First-principles data

compound  space group  method  B0 [GPa]
Mg4Si3GeN8  P1, #1  PET-MAD-S 1.6 (machine-learned potential)  168
HfSnGe2O8  P-1, #2  SevenNet-l3i5 (machine-learned potential)  194
CdHgSTe  R3m  Stillinger-Weber (force field)  51
TiTaSi2  Immm, #71  PET-MAD-S 1.6 (machine-learned potential)  150